Computed values

We ran rVV10 on C18H14O2S2 (space group #2) (under an applied pressure of 1 GPa) (remark: doubtful) and found that its hole effective mass (harmonic mean over directions) is 1.359 m_e.

When Sc6S2Se2Te5 (space group #12) is calculated with rev-vdW-DF2, the hole effective mass (harmonic mean over directions) is 0.278 m_e.

When Pb2MgZnS4 (space group #6) is calculated with LDA, the hole effective mass (harmonic mean over directions) is 0.883 m_e.

When hafnium silicate (space group #65) is calculated with mBJ, the hole effective mass (harmonic mean over directions) is 1.984 m_e.

We ran vdW-DF-C09 on Mg3HgZnSe5 (space group #160) and found that its hole effective mass (harmonic mean over directions) is 0.311 m_e.

We ran PBEsol+D3 on NaAlO2 (space group P63/mmc) (on the lattice of AgAlO2) (remark: doubtful) and found that its hole effective mass (harmonic mean over directions) is 1.013 m_e.

When Cs2LiInCl6 (space group Fm-3m) (on the lattice of Cs2LiFeCl6) is calculated with optPBE-vdW (remark: doubtful), the hole effective mass (harmonic mean over directions) is 1.361 m_e.

We ran r2SCAN on As3InS6 (space group #36) (remark: doubtful) and found that its hole effective mass (harmonic mean over directions) is 0.797 m_e.